Crystal	System	Theory	Remark	Arrhenius parameter Ea of molecular desorption at 250 °C [eV]	150 °C rate constant for desorption as the intact molecule, as log10(k/s⁻¹)	250 °C rate constant for desorption as the intact molecule, as log10(k/s⁻¹)	350 °C rate constant for desorption as the intact molecule, as log10(k/s⁻¹)
clean (0001) surface of ruthenium	(1-ethyl-1,4-cyclohexadiene)(ethylbenzene)ruthenium adsorbed on a full inhibitor layer of bis(dimethylamino)dimethylsilane (bound by SiMe2(NMe2)2 → SiC6H17N2* + ½ H2; 1.9 per nm²), less one molecule per cell,, 1.57 nm² supercell	transition-state theory on optB88-vdW//r2SCAN+rVV10	not checked against measurements; with estimated vibrations	1.35	1.0	4.1	6.2
amorphous Si3N4 with 4.3 NH2 and 4.3 NH per nm²	tetrakis(dimethylamido)hafnium adsorbed on a full inhibitor layer of butylamine (bound by BuNH2 → C4H11N*; 1.7 per nm²), 1.16 nm² cell	transition-state theory on optB88-vdW//r2SCAN+rVV10	not checked against measurements; one patch of a glass that a learned potential made; the reference layer relaxed to a lower form; the slab has a lower form; with estimated vibrations	1.35	7.9	11.0	13.1